Li$_{22}$Cu$_{4}$O$_{13}$ (C2/m) / HSE06 / calculated band gap 3.3 eV
Nb$_{3}$As$_{4}$ (C2/m) / r2SCAN+rVV10 / calculated band gap 0.0 eV